First-principles data

Crystal; Space group; Method; Electronic permittivity; Ionic permittivity; Refractive index; Birefringence; Reflectance below the gap; Electronic polarisability [Å³ per formula unit]
AgSc(SeO4)2; C2/m; r2SCAN meta-GGA; 3.23; 6.34; 1.80; 0.058; 0.081; 17.9